First-principles data

compound  symmetry  system  functional  remark  result
amorphous 2:3:1 indium-gallium-zinc oxide  -  O atom (bonded to 1 Ga and 2 Zn; 3.84 Å from the defect) at an O vacancy (charge +2; the missing O was bonded to 2 Ga and 1 Zn; nearest metals Ga at 1.7 Å, Ga at 2.3 Å, Zn at 2.5 Å, Ga at 3.4 Å and Zn at 3.7 Å)  LAK on r2SCAN geometries  such values missed their lab check; a learned potential made the glass; includes a lasting rearrangement of the glass  ¹⁷O NMR quadrupolar coupling parameter C_Q 3.51 MHz
AlHCl2 adsorbed on the Al/Cu-terminated (101) surface of θ-CuAl2  -  -  rev-vdW-DF2  this method missed its lab check  adsorption energy E_ads (negative = bound) -1.43 eV; E_f [reference phases: Al(s), HCl(g), H2(g)] -3.10 eV
a-In-Ga-O (cation ratio In:Ga = 1:5)  -  In atom (bonded to 6 O at 2.09 to 2.52 Å), undefected host, quenched structure no. 5  HSE06 on r2SCAN geometries  such values missed their lab check, which had only other elements; a learned potential made the glass  ¹¹⁵In NMR quadrupolar coupling parameter C_Q 254 MHz
a-Ga-Zn-O (cation ratio Ga:Zn = 5:1)  -  12 O atoms (those within 4 Å of the defect) at an O vacancy holding one H (charge +1; as H on metal; the missing O was bonded to 3 Ga; nearest metals Ga at 1.6 Å, Ga at 2.0 Å, Ga at 3.0 Å, Ga at 3.1 Å and Zn at 3.3 Å)  r2SCAN meta-GGA  not checked against measurements; a learned potential made the glass; includes a lasting rearrangement of the glass; without the cell's charged background, about 0.2 eV higher per unit of positive charge  mean O 1s ΔBE (initial state, same atoms, defective minus defect-free) -0.08 eV
a-In-Ga-O (cation ratio In:Ga = 2:1)  -  In atom (with a share of the trapped electrons; neighbours O at 2.08, 2.11, 2.50 and 2.56 Å; nearest metal In at 2.97 Å; 1.64 Å from the defect) at an O vacancy (charge 0; the missing O was bonded to 4 In; nearest metals In at 1.6 Å, In at 2.2 Å, In at 2.2 Å, In at 2.6 Å and In at 3.6 Å)  HSE06 on r2SCAN geometries  such values missed their lab check, which had only other elements; a learned potential made the glass  ¹¹⁵In NMR quadrupolar coupling parameter C_Q 412 MHz; EFG asymmetry parameter η 0.36
ferroelectric orthorhombic hafnia  -  Y replacing Hf adjacent to interstitial H, charge -1, spin 1/2, about C1 symmetry, nucleus: O with 4 Hf at 2.10 to 2.27 Å and 1 H at 2.29 Å, 2.29 Å from the atom with the most spin  PBEsol on HSE06 geometries  this charge is never the stable one; the electron may be partly the host's own  ¹⁷O isotropic hyperfine coupling constant -21.4 MHz; ¹⁷O anisotropic HFCC A_aniso (A∥ = A_iso + 2A_aniso) -6.08 MHz; ¹⁷O NQCC -1.32 MHz; Voronoi spin population of the atom 0.040 electrons
layered hexagonal (held flat) ZnS with Cd on 8.33% of the cation sites  -  stress-free, one quasi-random Zn44Cd4S48 cell  r2SCAN+rVV10  not checked against measurements  E − Ewz 333.6 meV per formula unit
SiH(GeH3)2-H cluster modelling SiGe, with its Si-H bond oxidized by CH3C(O)OOH + HF in aqueous solution  -  one-step oxidation mechanism, with 3 additional explicit waters, etchant as a preformed complex at 1 M  B3LYP-D4/C-PCM  this method missed its lab check  free energy rise between the two structures that determine the ωB97M-V barrier (25 °C) 120.2 kJ/mol
a-Ga-Zn-O (cation ratio Ga:Zn = 1:2)  -  Zn atom (bonded to 4 O at 1.99 to 2.13 Å), undefected host, quenched structure no. 5  HSE06 on r2SCAN geometries  such values missed their lab check; a learned potential made the glass  nuclear quadrupole coupling constant C_Q of ⁶⁷Zn 26.2 MHz
gaseous Ni(CO)(PH3)  -  name: carbonyl(phosphine)nickel  G0W0@ωB97X-D3(BJ)//ωB97X-D3(BJ)  not checked against measurements  negative of the energy of occupied level 7 relative to vacuum, counted from the highest, degenerate levels grouped 15.2 eV; negative of the energy of occupied level 8 relative to vacuum, counted from the highest, degenerate levels grouped 18.4 eV; negative of the energy of occupied level 9 relative to vacuum, counted from the highest, degenerate levels grouped 21.8 eV; negative of the energy of occupied level 10 relative to vacuum, counted from the highest, degenerate levels grouped 34.2 eV
ordered Ga0.5Al0.5Sb  P-4m2  Si replacing Al, ordered compound, μi set to the pure elements  rev-vdW-DF2 with HSE06 band edges  not checked against measurements  defect formation energy E^f for a mid-gap Fermi level 1.02 eV; equilibrium charge state for a mid-gap Fermi level 1 e
(0001) surface of β-Si3N4 bearing 6.0 NH2 and 6.0 NH per square nanometer  -  band of the rock of NH2 bonded to Si (one mode per cell) at the reacting site after the step N-HfCl3* + N2H4 → N-HfCl2(NHNH2)* + HCl (earlier: HfCl4 binds at N-H and loses Cl as HCl), 1.5 nm² surface cell  DFT (PBEsol)  not checked against measurements; the product may have lower forms; less sure, as it couples to atoms that were held; rough, from few k-points  in-plane IR intensity per cell (x + y) 280 km/mol